First-principles data

Compound & Symmetry & System & Functional & Remark & Result \\
\hline
Ba$_4$Ru$_3$O$_{10}$ & No. 64 & In incorporated on the Ru sublattice (site 1 of 2), 1 in 6 & r²SCAN & - & unit-cell parameter a 5.837 Å; unit-cell edge length b 13.24 Å; unit cell dimension c 13.38 Å; ⟨d⟩ from the doped site to its 6 NNs 2.160 Å; ΔV$_{atom}$/V$_{atom}$ 2.860 % \\
Hg$_2$Zn$_2$OF$_6$ & No. 227 & neutral native O interstitial, 44-atom cell & HSE & - & calculated max. energy gap near E$_F$ 2.224 eV; calculated energy of the lowest unoccupied state relative to the highest occupied state 2.224 eV \\
BaPb$_2$ & No. 62 & - & HISS & - & average volume per atom 39 Å³ per atom \\
Ir3Zn2 & R-3m & Ga substituting for Zn, 1 in 14 & GAM & - & electronic density of states near the Fermi level (within about 0.4 eV) 0.749 states/eV per atom \\
ScNiSn & F-43m & (110) surface, 4.3 Å film & r²SCAN & - & specific surface energy 1.4 J/m2 \\
Nb3Rh & Pm-3n & Mo substituting for Rh, 1 in 8 & r²SCAN+rVV10 & - & electronic density of states near the Fermi level (within about 0.4 eV) 0.781 states/eV per atom \\
Hg2Mo2O7 & P2/c & V substituting for Mo, 1 in 8 & HSE & - & calculated energy of the lowest unoccupied state relative to the highest occupied state 0.000 eV \\
MoVTe$_4$ & No. 164 & Al incorporated on the vanadium sublattice, 1 in 6 & optPBE-vdW & doubtful: the moment doesn't fit the electron count, so bands are partly filled on this k-mesh & net spin magnetic moment per cell 5.062 Bohr magnetons; maximum atom-resolved spin moment 1.096 Bohr magnetons \\
Ta$_6$Zn$_7$ & No. 166 & (10-11) slab, 4.3 Å film & r²SCAN+SOC & - & WF 4.2 eV \\
La3PdGe3 & Imm2 & neutral Ge vacancy (next to 2 Ge), 35-atom cell & r²SCAN & - & maximum atomic displacement in the host lattice 0.165 Å \\
ordered Mg$_{0.5}$Cd$_{0.5}$Se$_{0.75}$Te$_{0.25}$ & No. 160 & - & BEEF-vdW & doubtful: it includes the strain energy of another functional's geometry & heat of formation -0.9 eV/atom \\
NaLiZnSe2 & C2/m & (110) facet, 3.8 Å thick film & GGA-PBEsol & - & EA 2.6 eV \\
ordered ZnS$_{0.8}$Te$_{0.2}$ & No. 82 & (100) slab, 13.0 Å film & HSE & - & EA 3.7 eV \\
Mn$_2$Zn$_5$Ga & No. 55 & Hg incorporated on the Ga sublattice, 1 in 4 & LDA & doubtful: it includes the strain energy of another functional's geometry & substitution energy 1.0 eV \\
CaCoAsO$_4$F & No. 15 & neutral Ca-on-Co antisite, 32-atom cell & HSE & - & calculated max. energy gap near E$_F$ 4.357 eV; calculated energy of the lowest unoccupied state relative to the highest occupied state 4.357 eV; net spin magnetic moment per cell 9 Bohr magnetons; maximum atom-resolved spin moment 2.683 Bohr magnetons \\
PtFeO2 & - & (11-20) film, about 8 Å thick (on the ordered crystal's own axes), with Ni for the outermost Fe & BEEF-vdW & - & electronic density of states near the Fermi level (within about 0.2 eV) 0.865 states/eV per atom; DOS spin polarization near E$_F$ -35.45 %; maximum atom-resolved spin moment 1.265 Bohr magnetons \\
CaMg$_2$LaAg$_4$ & No. 166 & - & HSE & - & electronic density of states near the Fermi level (within about 0.4 eV) 0.477 states/eV per atom \\
CaCu$_2$Si & No. 166 & (10-10) slab, 3.5 Å film & HSE & - & calculated bandgap 0.0 eV \\
Ti$_3$Ge & No. 63 & - & HSE12s & - & average volume per atom 16 Å³ per atom \\
SrCrF$_6$ & No. 166 & - & GGA-PBEsol & - & heat of formation -3.1 eV/atom \\
Hf$_3$Co$_3$Ga & No. 63 & Sn incorporated on the Ga sublattice, 1 in 6 & r²SCAN+SOC & - & electronic density of states near the Fermi level (within about 0.4 eV) 0.755 states/eV per atom \\
Zn$_2$Au$_4$LaMg (10-10) & #166 & 3.9 Å thick layer & r²SCAN & - & avg. NN distance r$_{NN}$ 2.700 Å; distance between the top and bottom atomic planes of the slab 4.418 Å; minimum atomic pair distance r$_{min}$ 2.603 Å \\
BaMg$_2$AgSi & No. 42 & - & LDA & - & electronic density of states near the Fermi level (within about 0.4 eV) 0.442 states/eV per atom \\
LiCu$_2$AgZrSe$_4$ & No. 111 & - & SevenNet-0 (machine-learned potential) & - & heat of formation -0.7 eV/atom \\
MgVRu2 & P4/mmm & neutral V vacancy, 32-atom cell, from the pure elements & PET-OMat-S (machine-learned potential) & - & formation enthalpy 4.0 eV \\
cubic Laves phase TiCo$_2$ & - & Fe incorporated on the Co sublattice, 1 in 16 & HSE & - & electronic density of states near the Fermi level (within about 0.4 eV) 0.422 states/eV per atom; DOS spin polarization near E$_F$ 8.45 %; maximum atom-resolved spin moment 3.135 Bohr magnetons \\
Mg$_4$ZnSn$_3$ & No. 123 & - & HSE & - & electronic density of states near the Fermi level (within about 0.2 eV) 0.334 states/eV per atom \\
BaPd$_2$Ga & No. 194 & - & PET-OMat-S (machine-learned potential) & - & VRH shear modulus G 19.99 GPa; Young's modulus E in the Hill approximation 52.97 GPa; elastic stiffness coefficient c$_{11}$ 101.8 GPa; elastic stiffness coefficient c$_{12}$ 51.39 GPa; elastic stiffness coefficient c$_{13}$ 24.71 GPa; elastic stiffness coefficient c$_{33}$ 68.06 GPa \\
Ce$_2$SeF$_4$ & No. 166 & (10-11) slab, 10.5 Å film & GGA-PBEsol & - & specific surface energy 0.9 J/m2 \\
SrLaAgIn & F-43m & (110) surface, 5.5 Å film & HSEsol+SOC & - & electronic density of states near the Fermi level (within about 0.2 eV) 0.796 states/eV per atom \\
Zr$_6$MoRh & No. 139 & (100) slab, 7.0 Å film & r²SCAN+D3(BJ)-ATM & - & specific surface energy 1.9 J/m2 \\
Co$_3$Cu$_2$Al$_2$ & No. 160 & - & EAM (force field) & without LO-TO splitting & highest-frequency Γ mode without LO–TO splitting 298 cm⁻¹ \\